Computed values

Q: What does HISS give for W2TiSiC4 in P3m1, no. 156?
A: The electronic density of states near the Fermi level (within about 0.2 eV) is 0.341 states/eV per atom, the G_VRH is 71.99 GPa, the isotropic Young's modulus in the Voigt–Reuss–Hill (VRH) scheme is 196.2 GPa, the single-crystal elastic constant C11 is 352.2 GPa, the single-crystal elastic constant C12 is 188.3 GPa and the single-crystal elastic constant C13 is 170.5 GPa.